We ran HSE06 hybrid DFT on oxygen vacancy (V_O) in the vicinity of the GeO2/Ge(001) interface (interface 1, depth 0.4 Å into a-GeO2, 2 germanium neighbors) (remark: one site in one model; this method missed its lab check) and found that its isotropic Ge-73 hyperfine coupling of the atom with the most spin (charge state +1) is -198.3 MHz.